Compound & Case & Functional & Remark & Result \\
\hline
aqueous Si–N hydrolysis of the Si(NHSiH3)(NH2)2-NH2 cluster model of SiN_x with water as the attacking species & +3 explicit H2O, pure H2O, associative & r²SCAN-D4/SMD//B3LYP-D4 & this method missed its lab check & Gibbs energy ΔG of the 2nd intermediate (addition complex) relative to the infinitely separated reactants at 25 °C -14.8 kJ mol⁻¹; Gibbs energy of the Si–N cleavage transition state (TS2) at 25 °C measured from the reactants at infinite separation -6.4 kJ mol⁻¹ \\
aqueous-phase rupture of the Zr–N linkage in ZrF3-NHZr(OH)3, a molecular model of surface-oxidised zirconium nitride, by H2O2 whose O–O bond stays unbroken & 3 additional explicit waters, etchant concentration 1 mol/L, via initial coordination of the entering group to the metal & r²SCAN-D4/SMD//B3LYP-D4 & this method missed its lab check; includes the metal's uptake of water; the metal may hold too few waters; forms with a further bridge, which can be much lower, were left out & G_rel of intermediate 2 after coordination of a new non-water ligand to the metal and before bond cleavage (25 °C, reference: separated reactants) -193.3 kJ mol⁻¹; G_rel of the 3rd TS (Zr–N bond scission with H transfer, T = 25 °C, zero at isolated reactants) -135.4 kJ mol⁻¹ \\